{"compound": "SnPb2CaTe4", "space_group": "P4/mmm, no. 123", "system": "+2.4% equibiaxial strain in (001)", "method": "GGA-PBEsol", "strain energy [meV atom⁻¹]": 13.55, "mean in-plane stress σ∥ (positive = tensile) [GPa]": 2.598}
{"compound": "Li2H6PtO6", "space_group": "P-3, no. 147", "system": "-2.25% equibiaxial strain in (0001)", "method": "MACE-MPA-0+D3(BJ) (machine-learned potential)", "strain energy [meV atom⁻¹]": 2.823, "mean in-plane stress σ∥ (positive = tensile) [GPa]": -2.849}
{"compound": "Rb4ClBr3", "space_group": "Pm-3m, no. 221", "system": "+2.4% strain along the [110] axis, no transverse cell relaxation", "method": "r²SCAN", "strain energy [meV atom⁻¹]": 1.669, "uniaxial normal stress (compression negative) [GPa]": 0.537}
{"compound": "Ni3CoLa4Ca2", "space_group": "Cm, no. 8", "system": "+1% equibiaxial strain in (001)", "method": "PET-OMat-S (machine-learned potential)", "strain energy [meV atom⁻¹]": 0.969, "mean in-plane stress σ∥ (positive = tensile) [GPa]": 0.576}
{"compound": "Li4NCl", "space_group": "R-3m", "system": "-0.5% biaxial strain in the (0001) plane", "method": "LDA", "strain energy [meV atom⁻¹]": 0.297, "mean in-plane stress σ∥ (positive = tensile) [GPa]": -0.650}
{"compound": "Pb3Sn3S2Se4", "space_group": "P-3m1", "system": "+0.75% uniaxial strain along [1-100]", "method": "r²SCAN", "strain energy [meV atom⁻¹]": 0.305, "uniaxial normal stress (compression negative) [GPa]": 0.469}
{"compound": "GaMg2PN4", "space_group": "Pmn21, no. 31", "system": "-1.6% equibiaxial strain in (001)", "method": "r2SCAN+D3(BJ)", "strain energy [meV atom⁻¹]": 6.756, "mean in-plane stress σ∥ (positive = tensile) [GPa]": -6.403}
{"compound": "Al2SbAs", "space_group": "P4/mmm, no. 123", "system": "+2.4% strain along the [110] axis, no transverse cell relaxation", "method": "r2SCAN+SOC", "remark": "doubtful", "strain energy [meV atom⁻¹]": 4.650}
{"compound": "Pd2Cu2InSn", "space_group": "I4mm", "system": "+1.6% biaxial strain in the (110) plane, other dimensions held", "method": "PET-OMAD-S (machine-learned potential)", "strain energy [meV atom⁻¹]": 6.880, "mean in-plane stress σ∥ (positive = tensile) [GPa]": 3.982}
{"compound": "Sn2Pt2S7Te", "space_group": "Cm", "system": "+3.6% shear strain between [001] and [010]", "method": "GGA-PBEsol", "strain energy [meV atom⁻¹]": 1.945, "shearing stress [GPa]": 0.757}
{"compound": "AlSc2N3", "space_group": "C2/m, no. 12", "system": "+1.5% [010]/[100] shear strain", "method": "r²SCAN", "strain energy [meV atom⁻¹]": 1.026, "shearing stress [GPa]": 2.106}
{"compound": "GaCo2Y3", "space_group": "P4/mmm, no. 123", "system": "-2.25% equibiaxial strain in (001)", "method": "SevenNet-l3i5 (machine-learned potential)", "strain energy [meV atom⁻¹]": 6.842, "mean in-plane stress σ∥ (positive = tensile) [GPa]": -2.394}
{"compound": "calcium titanate-type magnesium aluminate", "system": "-0.5% axial strain in the [001] direction", "method": "TM", "strain energy [meV atom⁻¹]": 0.288, "uniaxial normal stress (compression negative) [GPa]": -1.888}
{"compound": "PtSn2HfS8", "space_group": "C2/m, no. 12", "system": "-1.5% equibiaxial strain in (100)", "method": "PET-OMAD-S (machine-learned potential)", "strain energy [meV atom⁻¹]": 2.205, "mean in-plane stress σ∥ (positive = tensile) [GPa]": -1.109}
{"compound": "K2Li4LaAcAs4", "space_group": "C2/m", "system": "-0.5% biaxial strain in the (001) plane", "method": "r²SCAN", "strain energy [meV atom⁻¹]": 0.288, "mean in-plane stress σ∥ (positive = tensile) [GPa]": -0.365}
{"compound": "WZ indium arsenide", "system": "+1.6% strain along the [0001] axis, no transverse cell relaxation", "method": "GGA-PBEsol", "strain energy [meV atom⁻¹]": 2.390, "uniaxial normal stress (compression negative) [GPa]": 1.679}
{"compound": "HfZrPtSe6", "space_group": "P3m1", "system": "+2.25% shear strain between [11-20] and [1-100]", "method": "HSE06+D3(BJ)", "strain energy [meV atom⁻¹]": 2.052, "shearing stress [GPa]": 1.281}
{"compound": "Sc2SiTe", "space_group": "R-3m", "system": "-1% biaxial strain in the (10-10) plane", "method": "PET-OMat-S (machine-learned potential)", "strain energy [meV atom⁻¹]": 1.648, "mean in-plane stress σ∥ (positive = tensile) [GPa]": -1.167}
{"compound": "InAlPSb", "space_group": "R3m", "system": "+2.4% uniaxial strain along [1-100], other dimensions held", "method": "GGA-PBEsol", "strain energy [meV atom⁻¹]": 4.281, "uniaxial normal stress (compression negative) [GPa]": 2.177}
{"compound": "wolframite-type gallium tantalate", "system": "-1% axial strain in the [100] direction", "method": "MACE-MPA-0 (machine-learned potential)", "strain energy [meV atom⁻¹]": 0.685, "uniaxial normal stress (compression negative) [GPa]": -1.992}
{"compound": "wurtzite silicon carbide", "system": "+1% axial strain in the [11-20] direction", "method": "GGA-PBEsol", "strain energy [meV atom⁻¹]": 1.460, "uniaxial normal stress (compression negative) [GPa]": 4.651}
{"compound": "Al2Cs2P2S", "space_group": "C2/m, no. 12", "system": "+1% equibiaxial strain in (001)", "method": "GGA-PBEsol", "strain energy [meV atom⁻¹]": 1.303, "mean in-plane stress σ∥ (positive = tensile) [GPa]": 0.756}
{"compound": "B2AsN", "space_group": "P-4m2, no. 115", "system": "+1% equibiaxial strain in (001)", "method": "r2SCAN+D3(BJ)-ATM", "strain energy [meV atom⁻¹]": 2.652, "mean in-plane stress σ∥ (positive = tensile) [GPa]": 4.398}
{"compound": "In2Te5 (diindium pentatelluride)", "space_group": "I4/m, no. 87", "system": "-4.5% (001) biaxial strain, out-of-plane dimension fixed", "method": "PET-OMAD-S (machine-learned potential)", "strain energy [meV atom⁻¹]": 29.14, "mean in-plane stress σ∥ (positive = tensile) [GPa]": -3.715}